Simulation summary

Ag2AuCu5 (Cmmm) by vdW-DF-cx (remark: doubtful: it includes the strain energy of another functional's geometry) → energy of mixing from Au3Cu5 and Ag3Cu5 in the Cmmm structure 0.479 meV/atom
orthorhombic AgAu2Cu5 (Cmmm) by vdW-DF-cx (remark: doubtful: it includes the strain energy of another functional's geometry) → energy of mixing from Au3Cu5 and Ag3Cu5 in the Cmmm structure -16.33 meV/atom